Within PBEsol (partly with r2SCAN force constants) + T-matrix and Boltzmann transport, O incorporated on the C sublattice in zinc-blende silicon carbide (q = +1, 1 unpaired spin, defect density 1e20 cm⁻³, without phonon-carrier scattering) (remark: the same calculation in r2SCAN missed its lab check on dopants that give free carriers; the defect's scattering is probably a little low; leaves out scattering by the defect's spin or reorientation) is found to have a κ_L (300 K, defect IFC perturbation only) of 247 W/(m·K).